Formula  Case  Method  Remark  σ_ion (total, electron impact, 50 eV) [Å²]  σ_ion (total, electron impact, 70 eV) [Å²]  σ_ion (total, electron impact, 100 eV) [Å²]  σ_ion (total, electron impact, 200 eV) [Å²]  σ_ion (total, electron impact, 500 eV) [Å²]  σ_ion (total, electron impact, 1000 eV) [Å²]
gaseous Si(GeH3)(NMe2)3  name: tris(dimethylamino)(germyl)silane  binary-encounter-Bethe (BEB) theory on Hartree-Fock orbitals with an ωB97M-V threshold  not checked against measurements  28.5  30.1  29.2  23.0  13.4  8.06
gaseous Ru(tBu-dad)  name: (1,4-di-tert-butyl-1,4-diazabutadiene)ruthenium  binary-encounter-Bethe (BEB) theory on G0W0 levels//ωB97X-D3(BJ)  not checked against measurements; a ground state's spin is unsure  41.5  43.2  41.6  32.7  19.1  11.5